Simulation summary

We ran LDA on a perovskite-type BaTiO₃/BaSnO₃ superlattice with (001) interfaces (3 and 1 cation planes in turn, stress-free, space group Amm2, pseudocubic axes a ≤ b) (remark: not checked against measurements; the cell is polar, so this may be a frozen ferroelectric's response; its symmetry isn't settled) and found that its ionic polarization from formal charges is 16.9 μC/cm².
We ran r2SCAN+rVV10 on perovskite BaTiO₃ with 1 Ba replaced by Na and 1 O by F in a supercell of 8 formula units (stress-free P1 cell, most stable ordering found, pseudocubic frame with a ≤ b ≤ c) (remark: not checked against measurements; functionals give different space groups; the cell is polar, so this may be a frozen ferroelectric's response; includes local shifts around the defects) and found that its ionic polarization from formal charges is 21.4 μC/cm².
We ran r2SCAN+rVV10 on a rutile TiO₂ supercell (16 formula units) with 1 Zn and 2 Ta substituting for Ti atoms (most stable of the configurations tested, unstressed, monoclinic Cm, axes as in ideal rutile with a ≤ b) (remark: not checked against measurements; the rutile cell can't hold a distortion that may lower it; functionals disagree on how polar it is; the cell is polar, so this may be a frozen ferroelectric's response; undoped rutile TiO2 comes out much too soft; includes local shifts around the defects) and found that its ionic polarization from formal charges is 3.2 μC/cm².
When a perovskite SrZrO₃ supercell of 8 formula units with 1 Sr removed and 2 H added interstitially (cell relaxed to zero stress, most favorable configuration found, in space group Pm, pseudocubic coordinate system with a ≤ b ≤ c) is calculated with r2SCAN+rVV10 (remark: not checked against measurements; the cell is polar, so this may be a frozen ferroelectric's response; includes local shifts around the defects), the ionic polarization from formal charges is 7.3 μC/cm².
We ran r2SCAN+rVV10 on perovskite SrTiO₃ with 2 Sr replaced by Na and 2 Ti by Ta in a supercell of 8 formula units (unstressed Cm phase, single quasi-random configuration, pseudocubic frame with a ≤ b ≤ c) (remark: not checked against measurements; the cell is polar, so this may be a frozen ferroelectric's response; omits the quantum motion that keeps real SrTiO3 non-polar; includes local shifts around the defects) and found that its ionic polarization from formal charges is 14.1 μC/cm².
We ran r2SCAN+rVV10 on Ti-site co-substituted CaTiO₃ perovskite (1 Zn + 2 Nb, 8-f.u. cell) (stress-free P1 cell, most stable ordering found, pseudocubic frame with a ≤ b ≤ c) (remark: not checked against measurements; the cell is polar, so this may be a frozen ferroelectric's response; includes local shifts around the defects) and found that its ionic polarization from formal charges is 4.9 μC/cm².
When perovskite BaTiO3 with 2 Gd for Ba and 1 Ba vacancy in 8 formula units (lowest arrangement found, stress-free, space group P4mm, pseudocubic axes a ≤ b ≤ c) is calculated with PBEsol (remark: not checked against measurements; functionals give different forms of the perovskite cell; the cell is polar, so this may be a frozen ferroelectric's response; includes local shifts around the defects), the ionic polarization from formal charges is 51.0 μC/cm².
When BaZrO₃ perovskite (2 Y_Ba + 1 Ba vacancy per 8 f.u.) (energetically lowest arrangement found, zero-stress geometry, Pmm2, pseudocubic a ≤ b ≤ c (a shortest, c longest)) is calculated with PBEsol (remark: not checked against measurements; the cell is polar, so this may be a frozen ferroelectric's response; includes local shifts around the defects), the ionic polarization from formal charges is 20.3 μC/cm².
We ran r2SCAN+rVV10 on perovskite BaZrO₃ with 2 Na substituting for Ba and 1 O vacancy per 8 formula units (energetically lowest arrangement found, zero-stress geometry, Pmm2, pseudocubic a ≤ b ≤ c (a shortest, c longest)) (remark: not checked against measurements; the cell is polar, so this may be a frozen ferroelectric's response; includes local shifts around the defects) and found that its ionic polarization from formal charges is 2.3 μC/cm².
When perovskite SrTiO₃ with 6 Sr replaced by Ba and 6 Ti by Zr in a supercell of 8 formula units (unstressed Cm phase, single quasi-random configuration, pseudocubic frame with a ≤ b ≤ c) is calculated with r2SCAN+rVV10 (remark: not checked against measurements; the cell is polar, so this may be a frozen ferroelectric's response; omits the quantum motion that keeps real SrTiO3 non-polar; includes local shifts around the defects), the ionic polarization from formal charges is 8.2 μC/cm².
We ran LDA on (K,Nb)-substituted perovskite BaTiO₃ with 1 K_Ba and 1 Nb_Ti in a 8-f.u. cell (unstressed Cm phase, single quasi-random configuration, pseudocubic frame with a ≤ b ≤ c) (remark: not checked against measurements; the cell is polar, so this may be a frozen ferroelectric's response; includes local shifts around the defects) and found that its ionic polarization from formal charges is 17.0 μC/cm².
When a perovskite-type SrZrO₃/BaZrO₃ superlattice with (110) interfaces (1 cation planes alternating with 1, at zero stress, P42/nmc space group, pseudo-cubic axes ordered a ≤ b) is calculated with r2SCAN+rVV10 (remark: not checked against measurements; functionals disagree on whether it's polar), the ionic polarization from formal charges is 0.0 μC/cm².